Computed values

HSE06 predicts that P_In point defect close to the Al2O3/InP(001) interface, In-terminated on the InP side (IF 1, upper cation-terminated (001) InP face against Al2O3, depth 0.9 Å in InP, NN: 2 O, 2 P) (remark: one site in one model; one charge is only metastable; includes a wider rearrangement of the stack; not converged with the cell's size; this method missed its lab check; includes rebonding) has a vertical level above valence band of InP (charge -2 to -1) of 1.03 eV, a relaxation energy after the vertical transition (charge -2 to -1) of 0.87 eV and a mass-weighted displacement ΔQ between the charge states (-1/-2) of 26.0 amu^½ Å.